Computed values

Calculations on a substitutional silver impurity at the hafnium site (Ag_{Hf}) in m-hafnia (total spin moment of 1 μB in the -2 charge state and 0 μB in the -3 charge state) with HSE06 (remark: the host also self-traps holes; such barriers missed their lab check, and real ones can be far lower) yield a ΔEb for h⁺ capture (Marcus), initial charge state -3 of 0.67 eV.